Simulation summary

| formula | symmetry | case | functional | remark | result | expt. |
|---|---|---|---|---|---|---|
| triclinic W$_{5}$MoTa$_{12}$ | P$\bar{1}$, triclinic | two widely spaced dopants | OFR2 | doubtful: it includes the strain energy of another functional's geometry | interaction energy of the pair (negative for attraction) -0.004 eV | - |
| tetragonal CuPt$_{7}$Ca$_{2}$P$_{3}$ | I$\bar{4}$m2, tetragonal | neutral Ca vacancy defect, relative to the pure elements, supercell of 26 atoms | DFT-HSE06 | doubtful: it includes the strain energy of another functional's geometry | formation energy 4.13 eV | - |
| tetragonal NbYO$_{4}$(001) surface | I4$_{1}$/a, tetragonal | slab thickness = 8.2 Å | SCAN+rVV10 | - | calculated band gap 4.23 eV | bulk NbYO4 (C2/c): optical gap 4.4 eV (luminescence excitation spectrum) |
| orthorhombic NiCrGe | Cmcm, orthorhombic | neutral interstitial O atom, supercell size: 24 atoms | HSEsol | - | density of states within about 0.4 eV of the Fermi level 0.269 states/eV per atom; net spin moment of the cell 0.057 μB; largest spin moment on one atom 3.303 μB | - |